First-principles data

r2SCAN with HSE06's shift gives non-crystalline Ge30As11Se52S7 (remark: a learned potential made the glass) a refractive index at 1550 nm of 2.638.
r²SCAN predicts that a Zr antisite on the Al site in non-crystalline Zr18.18Al18.18O63.64 (mean over sites) (remark: the same calculation in HSE06 failed its lab check; a learned potential made the glass) has a transition level above valence band (+1/0) of 3.59 eV, a transition level above valence band (0/-1) of 3.52 eV and a transition level above valence band (+1/-1) of 3.56 eV.
a learned potential predicts that non-crystalline Si0.5La0.4Y0.1O1.251N0.333 has a density of 4.639 g/cm³, a number density of 69.950 atoms/nm³ and a mean coordination of the cations of 5.583.
r²SCAN predicts that a-Co84Ta16 (remark: a learned potential made the glass; some cells are partly ordered; this method failed its lab check) has a vibrational thermal conductivity at 300 K of 0.71 W/(m K).
r2SCAN+rVV10 predicts that non-crystalline Ag5Ge9Te66S20 (remark: a learned potential made the glass; this method failed its lab check; its conductivities tend to be low) has a Allen-Feldman thermal conductivity (600 K) of 0.145 W/(m K).
r2SCAN+rVV10 predicts that non-crystalline Al0.63Si0.32B0.05O0.955N0.47 (remark: a learned potential made the glass; this method failed its lab check; its conductivities tend to be low) has a Allen-Feldman thermal conductivity (100 K) of 0.509 W/(m K), a Allen-Feldman thermal conductivity (150 K) of 0.798 W/(m K), a Allen-Feldman thermal conductivity (200 K) of 1.02 W/(m K), a Allen-Feldman thermal conductivity (250 K) of 1.18 W/(m K), a Allen-Feldman thermal conductivity (400 K) of 1.45 W/(m K) and a Allen-Feldman thermal conductivity (500 K) of 1.55 W/(m K).
r2SCAN+rVV10 predicts that non-crystalline 39.9Nb2O5·60.1TiO2 (remark: a learned potential made the glass; this method failed its lab check; its conductivities tend to be low) has a Allen-Feldman thermal conductivity (100 K) of 0.446 W/(m K), a Allen-Feldman thermal conductivity (150 K) of 0.621 W/(m K), a Allen-Feldman thermal conductivity (200 K) of 0.745 W/(m K), a Allen-Feldman thermal conductivity (250 K) of 0.834 W/(m K), a Allen-Feldman thermal conductivity (400 K) of 0.983 W/(m K) and a Allen-Feldman thermal conductivity (500 K) of 1.03 W/(m K).
r2SCAN+rVV10 gives non-crystalline 62SiO2·8.7Al2O3·17.4MgO·12SrO (remark: a learned potential made the glass; this method failed its lab check; its conductivities tend to be low) a Allen-Feldman thermal conductivity at 300 K of 0.899 W/(m K) and a thermal diffusivity at 300 K of 0.460 mm²/s.
r2SCAN+rVV10 gives non-crystalline Si0.61Ca0.15Mg0.13B0.11O0.748N0.612 (remark: a learned potential made the glass) a mean Born charge (B) of 1.87 e, a mean Born charge (Ca) of 2.41 e, a mean Born charge (Mg) of 2.05 e, a mean Born charge (N) of -2.17 e, a mean Born charge (O) of -1.87 e and a mean Born charge (Si) of 3.11 e.
r2SCAN+rVV10 gives non-crystalline As21Sb46Se33 (remark: a learned potential made the glass; its conductivities tend to be high) a Cahill-Pohl minimum thermal conductivity at 300 K of 0.30 W/(m K), a Cahill-Pohl minimum thermal conductivity at high temperature of 0.30 W/(m K), a longitudinal speed of sound of 2.49 km/s and a transverse speed of sound of 1.36 km/s.
r²SCAN predicts that non-crystalline Si0.63La0.2Ca0.17O0.611N0.746 (remark: a learned potential made the glass) has a static dielectric constant of 12.897.
r2SCAN+rVV10 gives non-crystalline In17Ge15Se68 (remark: a learned potential made the glass) a density of 4.77 g/cm³.
r²SCAN gives non-crystalline 72HfO2·28WO3 (remark: a learned potential made the glass) a static dielectric constant of 15.692.
r2SCAN+rVV10 predicts that non-crystalline Si0.65La0.35O0.856N0.646 (remark: a learned potential made the glass) has a density of 4.34 g/cm³.
r2SCAN+rVV10 gives amorphous Al80Si20 oxynitride with 50% N (remark: a learned potential made the glass) a Cahill-Pohl minimum thermal conductivity at 300 K of 1.5 W/(m K), a Cahill-Pohl minimum thermal conductivity at high temperature of 2.1 W/(m K), a longitudinal speed of sound of 8.82 km/s and a transverse speed of sound of 4.98 km/s.
r2SCAN+rVV10 predicts that non-crystalline 25.8Ga2O3·47.8SnO2·26.4ZnO (remark: a learned potential made the glass) has an electronic dielectric constant of 4.02 and a static dielectric constant of 14.2.